Computed values

Within PBE+D3, a two-dimensional (2D) nanosheet of indium(II) selenide (double layer, interlayer rotation 180°, Se–Se eclipsed across the interface) is found to have an ionization potential of 5.74 eV.